Computed values

1. BaB2O4 (R-3): HSE06 computed E_gap 6.24 eV [observed: BaB2O4 (β, R3c): band gap = 6.2 eV (single crystal, 298 K, direct)]
2. K16Cd8Te15 (P1): r²SCAN+rVV10 heat of formation -0.99 eV atom⁻¹
3. (10-10)-oriented Pd5Cu12As6 surface (P31m): RPBE (remark: on the PdCu4As2 side of (10−10), next to As and Cu) activation barrier E_a for O2(ads) dissociation calculated with the RPBE functional 0.05 eV, E_ads(dissociated O2, adjacent fragments, RPBE) -1.99 eV
4. strontium yttrium niobate (P21/c): PBEsol heat of formation -3.19 eV atom⁻¹
5. KRhSb (P4/nmm): r²SCAN (remark: the magnetic order is undecided) magnetization M 0.06 μ_B/atom
6. MnFe4PSe4 (P2/c): r²SCAN magnetization M 0.00 μ_B/atom
7. (010)-oriented Zn2I2BrCl surface (Cmc21): r²SCAN ionisation energy 6.14 eV
8. CsTi6SnBi3 (C2/m): r²SCAN+rVV10 computed E_gap 0.00 eV
9. Dy3CdO2(BH4)2Br4F (Pm): r²SCAN+rVV10, averaged at 300 K average hole effective mass 2.87 m_0
10. CsY18Au38 (Fmm2): r²SCAN volume 22.1 Å3/atom
11. Zr3In (Pmma): r²SCAN crystal density 7.20 g/cc, energy above the convex hull of competing phases 34 meV/atom, cohesive energy of the solid 5.13 eV atom⁻¹, DOS at the Fermi level 0.87 per eV per atom
12. silica (I-42d): r²SCAN (remark: with most of the surface rearranged) degree of flatness of the equilibrium particle shape 1, Wulff area fraction of the main facet family 59 %, Wulff shape sphericity Ψ 0.88